DFT results

GGA-PBEsol gives B at the Σ5 (001) twist boundary in face-centred cubic Ir (one impurity atom per 0.74 nm²) (remark: the same calculation in r2SCAN missed its lab check) a minimum segregation energy over all sites, relative to an interstitial site in bulk Ir (negative if bound) of -1.49 eV.